DFT results

Q: What does GGA-PBEsol give for VAg2BaSe3S (P1, #1)?
A: The density of states within about 0.4 eV of the Fermi level is 0.319 states/eV per atom, the spin polarisation near the Fermi level is 83.24 %, the largest spin moment on one atom is 1.009 μB and the energy of mixing from BaAg2VS4 and BaAg2VSe4 in the I222 structure is -1.053 meV/atom.